[DFT-PBEsol] ordered Zr0.25Hf0.75S2, two-dimensional (2D) nanosheet (remark: doubtful): average electron effective mass = 0.46 m_e
[DFT-PBE] SiGe11 (space group #156), -0.75% strain applied along the [11-20] axis: cell length a = 4.038 Å, unit cell dimension c = 20.01 Å, density ρ = 4.884 g cm⁻³, average nearest-neighbour interatomic distance = 2.468 Å, smallest first-neighbour distance of silicon = 2.441 Å, longest Si–neighbour distance in the first coordination sphere = 2.460 Å
[SevenNet-0 (machine-learned potential)] ordered Sn0.25Ge0.75O2 (space group #12), (001)-plane biaxial strain: -0.5%: average volume per atom = 10.4 Å^3/atom
[DFT-r2SCAN] ordered Na0.5Li0.5TaS3 (space group #65): density of states within about 0.2 eV of the Fermi energy = 0.152 states/eV per atom
[DFT-PBEsol] ordered K0.5Rb0.5MnF3 (space group #225): average volume per atom = 14.7 Å^3/atom
[DFT-PBEsol] BaMgOS (space group #63): bulk elastic modulus = 60 GPa
[DFT-PBEsol] ordered InGa0.5Al0.5O3 (space group #8), -3% biaxial strain in (001), no Poisson relaxation: calculated E_gap = 1.91 eV
[DFT-r2SCAN] K2NaScF6 (space group P4/mmm), P4/mmm order with 67% unlike pairs (remark: doubtful: it includes the strain energy of another functional's geometry): total-energy difference E − E(ordered Fm-3m) = 60.00 meV per atom
[rigid-ion Morse (force field)] ordered Ba0.5Sr0.5ZrO3 (space group #38), (001)-plane biaxial strain: +2.4% (remark: doubtful): average volume per atom = 15.0 Å^3/atom
[PBEsol+D3] In2AlP2As (space group #44), lattice parameters set to In2GaP2As values: calculated E_gap = 1.07 eV
[MACE-MPA-0 (machine-learned potential)] NiZrF6 (space group #225): bulk elastic modulus = 84 GPa
[rev-vdW-DF2] Pd2Ga (space group P-62m): density of states within about 0.2 eV of the Fermi energy = 0.458 states/eV per atom
[DFT-r2SCAN] Ge2SiC (space group P-4m2): density of states within about 0.2 eV of the Fermi energy = 0.049 states/eV per atom
[PBE+D3(BJ)] ScSbSe2Te (space group R3m): frequency of the lowest Γ-point optical mode (negative values denote imaginary frequencies) = 52.23 cm^-1
[DFT-PBEsol] CsCl-type InLa (space group Pm-3m): bulk elastic modulus = 54 GPa
[LAK] Sr2RuSnO6 (space group #124): density of states within about 0.4 eV of the Fermi energy = 0.169 states/eV per atom, spin polarization near EF = -94.83 %, maximum spin magnetic moment on a single atom = 1.438 μB
[DFT-PBEsol] TlAlPAs (space group #160): C44 = 27.33 GPa, Poisson's ratio (Hill) = 0.284, longitudinal sound velocity vl (polycrystalline) = 4.321 km/s, transverse elastic wave velocity in the polycrystal = 2.372 km/s, θD from elastic constants = 269.7 K
[MACE-MPA-0 (machine-learned potential)] InGaNSb (space group #25) (remark: doubtful: it relaxed to a cell whose proportions differ from the given one's by over 8%): G_VRH = 13.36 GPa, Young's modulus (Voigt–Reuss–Hill average) = 37.18 GPa
[DFT-PBE] TlI, two-dimensional (2D) nanosheet, under an in-plane biaxial strain of +4.5%: ionization potential (IP) = 5.63 eV
[PET-OMat-S+D3(BJ) (machine-learned potential)] Al3NO3 (space group #166): average volume per atom = 9.2 Å^3/atom
[DFT-PBE] LaScTa2O8 (space group P2), on the lattice of LaYTa2O8 (remark: doubtful): hole effective mass (harmonic mean over directions) = 3.362 m_e
[PBE0@PBE] HfZrO4 (space group Cmmm), -3% biaxial strain in the (001) plane: calculated E_gap = 6.56 eV
[DFT-PBEsol] ordered HgBr0.5I0.5 (space group #107), (110)-plane biaxial strain: +1%: cell length a = 4.755 Å, unit cell dimension c = 11.54 Å, density ρ = 7.738 g cm⁻³, average nearest-neighbour interatomic distance = 2.646 Å, smallest first-neighbour distance of bromine = 2.610 Å, longest Br–neighbour distance in the first coordination sphere = 2.610 Å
[SevenNet-l3i5+D3(BJ) (machine-learned potential)] AlInGa2O6 (space group P-3m1): bulk elastic modulus = 192 GPa
[MACE-MPA-0 (machine-learned potential)] Li16Ta2N8O (space group #148): average volume per atom = 9.9 Å^3/atom
[DFT-PBEsol] TiO2 (space group #154) (remark: doubtful: it includes the strain energy of another functional's geometry): total-energy difference E − E_P3121 = -0.04 meV per atom
[DFT-PBEsol] forsterite (Mg2SiO4) (space group #62), under an applied pressure of 3 GPa: longest Mg–neighbour distance in the first coordination sphere = 2.187 Å, relative volume change = -2.251 %
[SevenNet-0 (machine-learned potential)] BP (space group P63/mmc) (remark: doubtful: it includes the strain energy of another functional's geometry): formation energy per atom = 0.06 eV atom⁻¹; vs lab value: BP (cubic, F-43m): formation enthalpy -115.5 kJ/mol (298 K)
[DFT-PBE] PdNiAg2 (space group #47), (010)-plane biaxial strain: +1.6%: magnetization M = 0.12 μB per atom
[rigid-ion Morse (force field)] ZrGeSi2O8 (space group #1): average volume per atom = 15.5 Å^3/atom
[PBE+U] MnCr2VO8 (space group #12): maximum spin magnetic moment on a single atom = 2.890 μB
[SevenNet-l3i5 (machine-learned potential)] AlVSi2S2 (space group #99): bulk elastic modulus = 89 GPa